Simulation summary

With SOGGA11, we obtain for YSe (space group Fm3̄m) (on the lattice of YPo) (remark: without LO-TO splitting) a top zone-centre optical mode of 104 cm^-1.